- amorphous SiO2 with a surface OH concentration of 4.1 × 10¹⁴ cm⁻², etch step (*O)3Si(OH) + H2O(g) → (*O)2Si(OH)2 + *OH (H2O breaking the Si-O back bond), at a site where one Si atom starts bonded to O at 1.60, O at 1.63, O at 1.64, O at 1.64 Å, 1.45 nm² cell: r²SCAN+rVV10 (remark: not checked against measurements; one patch of a glass that a learned potential made; one site of one small amorphous model; the surface is metastable, as it has a lower form) energy of adsorption before the reaction step (negative if bound) -0.66 eV, energy of reaction, separated reactants to product -0.93 eV, reaction energy ΔE = E(product) − E(separated reactants), most favorable site found -1.20 eV
- monoclinic HfO2 (P21/c), Ti on Hf's site next to a vacancy of O, charge 0, spin 1, on the O site with 3 Hf at a mean 2.08 Å, about C1 symmetry, nucleus: Ti with 6 O at 2.04 to 2.26 Å, part of the defect and with the most spin: DD-PBE0 on HSE06 geometries N↑ − N↓ in the atom's Voronoi cell 1.276 electrons
- gas-phase reaction RuCp(dmpd) → Ru(dmpd) + Cp, dmpd: 2,4-dimethylpentadienyl: ωB97M-V//PBE0-D3(BJ) (remark: not checked against measurements; unsure, as CCSD(T) disagrees) BDE at 298 K 528.5 kJ mol⁻¹, reaction free energy at 298 K and 1 bar 461 kJ mol⁻¹, reaction free energy at 500 K and 1 bar 415 kJ mol⁻¹, reaction free energy at 700 K and 1 bar 369 kJ mol⁻¹
- cleavage of the Si–O bond by NH3 in water for the SiF3-OSi(OH)3 cluster model of SiO2, 3 further explicit waters, etchant at 1 mol/L, associative path: LC-ωPBE-D3(BJ)/SMD//B3LYP-D4 (remark: this method missed its lab check) maximum Gibbs energy rise from the reactants or any on- or off-path minimum to a later transition state at 25 °C 78.2 kJ mol⁻¹, log10(k_Eyring/s⁻¹) per bond at 25 °C with 1 mol/L etchant -0.9
- chromium-doped HfO2 in the polar Pca2_1 phase, Cr on 6.25% of cation sites with compensating V_O on 1.56% of O sites, stress-free, one quasi-random Hf30Cr2O63 cell: r²SCAN (remark: not checked against measurements) average ion-clamped dielectric constant ε∞ 4.75
- pristine W(110), ordered monolayer of the alcohol C4H10O (R-OH → RO* + ½ H2, R = butyl), 4.72 molecules per nm², 1 per cell: optB88-vdW on rev-vdW-DF2 geometries (remark: this kind of calculation missed its lab check; such changes were mostly too negative; noisy by about 0.05 eV) work function change upon coating -2.44 eV
- S_Mo in Mo(100) (site depth 4.6 Å): RPBE on rescaled rev-vdW-DF2 geometries (remark: the same calculation in rev-vdW-DF2 missed its lab check on pure metals) energy to replace one molybdenum atom with sulfur, using gaseous H2S minus H2 as the source and solid molybdenum as the sink 2.19 eV
- YF3 (bulk) (Pnma), etch reaction YF3(s) + 3 CH3OH(g) → Y(OCH3)3(g) + 3 HF(g): HSE06-D3(BJ)//r²SCAN+rVV10 (remark: only r2SCAN+rVV10 has a lab check's verdict) ΔE_rxn per atom removed (overall reaction) 6.16 eV
- Zn_Sn point defect in suspended monolayer 1T-SnSe2: HSE (remark: a lower bound, as the guest's own compounds aren't counted; not checked against measurements) neutral defect formation energy under Sn-rich conditions, with μ_Zn referenced to hcp Zn 0.96 eV, neutral defect formation energy under Se-rich conditions, with μ_Zn referenced to hcp Zn -0.26 eV
- Ru(c-CCHCHCHCHCH)* → Ru* + c-CCHCHCHCHCH* on Ru(10-15): rev-vdW-DF2 (remark: this method missed its lab check; no saddle, and the path may rise further) energy of the highest point on the proposed path relative to the adsorbed reactant 0.30 eV
- aqueous hydrolysis of the Si-O bond of Si(NHSiH3)2(OH)-OSiH3 (SiON cluster model) assisted by H3PO4, 3 further explicit waters, etchant at 1 mol/L, associative path: ωB97M-V/SMD//B3LYP-D4 (remark: this method missed its lab check) gas-phase electronic term ΔE‡_gas of the Gibbs energy of activation at 25 °C -33.5 kJ mol⁻¹, continuum solvation contribution to ΔG‡ at 25 °C 18.4 kJ mol⁻¹, ΔZPE‡ at 25 °C 15.5 kJ mol⁻¹, ΔH‡_thermal (25 °C, excl. ZPE) -5.3 kJ mol⁻¹, entropy correction (-TΔS) to the Gibbs activation energy at 25 °C 70.1 kJ mol⁻¹
- reduced-density amorphous InGaZnO4 (ρ = 4.75 g cm⁻³), In atom (with a share of the trapped electrons; neighbours O at 2.21, 2.21, 2.24 and 2.29 Å; nearest metal In at 3.14 Å; 1.76 Å from the defect) at an O vacancy (charge 0; the missing O was bonded to 3 In; nearest metals In at 1.8 Å, In at 1.9 Å, In at 2.3 Å, Ga at 3.2 Å and Zn at 3.6 Å): HSE06 ΔSCF on r²SCAN geometries (remark: not checked against measurements; a learned potential made the glass) In 3d XPS binding energy shift vs. the mean over In atoms in the defect-free film -0.27 eV
- Si(NCO)4 adsorbed on hydroxylated α-Al2O3(0001), with 15.3 bridging OH per nm², coverage 0.73 per nm², intact: r²SCAN+rVV10 O-H(surf)···O hydrogen bond length (shortest, H···O) 2.15 Å
- Si(100)-(2×1), with one H on each dimer atom, C atom (in C9H24HfN3; bonded to 2 H, N and C; one of 3 alike) of the adsorbed product of the step Si-H* + Hf(NEtMe)4 → Si-Hf(NEtMe)3* + HNEtMe, coverage 0.85 per nm²: r²SCAN on r²SCAN+rVV10 geometries (remark: the product may have lower forms) net Bader charge of the carbon atom in the ground state 0.47 e, final-state Bader charge of C, including the core-hole charge -0.72 e, core-hole-induced increase in the adsorbate's Bader electron count (overestimates CT) 0.16, CLS_max − CLS_min for C 1s over like atoms (initial state) 0.14 eV
- TiSi (Pnma), N migration by the interstitial mechanism, in the slowest direction, along [001]: r²SCAN+rVV10 + harmonic transition-state theory on rescaled r²SCAN geometries and vibrations (remark: not checked against measurements) log10 diffusivity (m²/s, T = 100 °C) -27.1, log10 diffusivity (m²/s, T = 400 °C) -17.9, log10 diffusivity (m²/s, T = 800 °C) -13.6, activation energy for diffusion from the Arrhenius slope at 400 °C 1.53 eV, log₁₀ of the diffusivity prefactor in m²/s at 400 °C -6.4
- wurtzite beryllium monoxide (No. 186), P incorporated on the O sublattice, neutral, 1 unpaired electron: r²SCAN smallest eigenvalue of the on-site force-constant matrix of P 18.0 eV/Å², on-site force constant of P along the intermediate principal axis 23.1 eV/Å², on-site spring constant k_max of phosphorus in the direction of greatest stiffness 27.0 eV/Å²
- the gas-phase protolysis NbI5 + N2H4 → Nb(NH2NH)I4 + HI: ωB97M-V//ωB97X-D3(BJ) (remark: this method missed its lab check on transition metals' reaction enthalpies) ΔH_rxn at 298 K -67.7 kJ mol⁻¹, Gibbs free energy change for the reaction at 100 °C and 1 bar -59.3 kJ mol⁻¹, Gibbs free energy change for the reaction at 200 °C and 1 bar -57.9 kJ mol⁻¹, Gibbs free energy change for the reaction at 300 °C and 1 bar -56.8 kJ mol⁻¹, Gibbs free energy change for the reaction at 400 °C and 1 bar -56.0 kJ mol⁻¹
- TiCl4 adsorbed on H-terminated Ge(100)-(2×1) with one H per dimer atom, coverage 0.78 per nm², intact: rev-vdW-DF2//r²SCAN+rVV10 (remark: not checked against measurements) adsorption energy (negative if bound) -0.36 eV
- the gas-phase dissociative electron attachment e⁻ + Te(iPr)F → TeF + iPr⁻: r²SCAN-D4//ωB97X-D3(BJ) (remark: not checked against measurements) 0 K thermochemical threshold energy 2.38 eV
- one Pt atom on free-standing monolayer h-BN with a single B vacancy whose 3 rim atoms are replaced by O, where it lands, in a periodic sheet of 71 atoms: r²SCAN+rVV10 energy of the highest occupied state referenced to the atom-side vacuum level -5.42 eV, ε_LUMO relative to E_vac on the atom's side -3.26 eV
- Pbcn ZrO2 (100) slab in vacuum (4 cation layers), indexed on a 5.0 × 5.6 × 5.2 Å cell, bare: HSE06 on r²SCAN+rVV10 geometries (remark: not checked against measurements) parent-crystal ΔE vs. bulk monoclinic (P21/c) 112.1 meV per cation
- CoCl2(10-14) surface with one added formula unit of CoCl2, reaction Co(py)2* + 2 Cl* → CoCl2(py)2(g) (py = pyridine) at the added Co atom (originally bonded to 4 Cl), 1.49 nm² cell: rev-vdW-DF2//r²SCAN+rVV10 (remark: not checked against measurements) ΔE_des of the etch product 1.44 eV
- gas-phase dissociation RhCp(CO)(PMe3)⁺ → RhCp(PMe3)⁺ + CO: ωB97M-V//ωB97X-D3(BJ) (remark: not checked against measurements) E_diss at 0 K 1.72 eV
- pristine TiN(100), MoCl5 adsorbed on a full inhibitor layer of pyrrole (bound by pyrrole → C4H4N* + ½ H2; 3.9 per nm²), less one molecule per cell,, 1.78 nm² cell, gas at 10 Pa: transition-state theory on r²SCAN+rVV10 (remark: not checked against measurements; with estimated vibrations) log10(equilibrium coverage) of the molecularly adsorbed species at 400 °C, as a fraction of sites and with reactions neglected 0.0